- ordered Cd₀.₇₅Hg₀.₂₅Te (#42), ε = +1.5% along [110], all other strain components zero: GW (G0W0 from r2SCAN) calculated smallest direct gap 1.058 eV; vs lab value: Cd0.75Hg0.25Te (alloy, F-43m): optical gap = 1.15 eV (film, electrodeposited as x = 0.72, annealed at 300 C with Hg loss, optical absorption)
- Ag₃GeF₇ (#160): PBEsol me* 0.43 m₀
- CaNi₃Sn₄O₁₂ (#204): PBE+U maximum site-projected spin moment 1.790 Bohr magnetons
- Rb₂Al₂PbSn (#99), [110]–[001] shear strain: +6.75%: vdW-DF-C09 (remark: doubtful) near-Fermi-level density of states (DOS, window half-width ≈ 0.2 eV) 0.176 states/eV per atom
- VW₂Se₆ (#162): r2SCAN+rVV10 (remark: doubtful) near-Fermi-level density of states (DOS, window half-width ≈ 0.2 eV) 0.340 states/eV per atom
- Ba₂YAgO₄ (#123): HSE06 calculated bandgap energy 3.24 eV
- NbS (#225): PBEsol+DMFT largest persistent d-electron local moment in the paramagnet 0.245 Bohr magnetons, maximum equal-time d-shell moment 1.773 Bohr magnetons, mass enhancement m*/m 1.205
- CaAc₂O₄ (#139): SevenNet-0 (machine-learned potential) lowest optical phonon frequency at Γ (imaginary shown as negative) -61.53 cm-1
- Pt₇Al (#225), ε = +3% along [111], all other strain components zero: GFN1-xTB (tight binding) E_strain 9.325 meV/atom, uniaxial stress (+ tensile, − compressive) 5.805 GPa
- C31H19N3 (Cc), -1% biaxial strain in the (001) plane: HSE06+D3(BJ) calculated bandgap energy 3.17 eV
- B₄N₃As (#38): r2SCAN volume 7.8 Å3/atom
- LaY₃Hf₄O₁₄ (#166), -0.5% isotropic strain within the (0001) plane: PBEsol volume 12.9 Å3/atom